Simulation summary

| compound | case | functional | remark | reverse activation barrier from the separately adsorbed products [eV] |
|---|---|---|---|---|
| elementary step NH3* → NH2* + H* on Cl-covered Mo(110) with 8.9 preadsorbed Cl atoms per nm² | 1.12 nm² cell | RPBE//rev-vdW-DF2 | the layer rearranges into a higher form than its reference, and a lower one may exist; the barrier may be too high, as the path starts above the reactants' lowest state | 1.21 |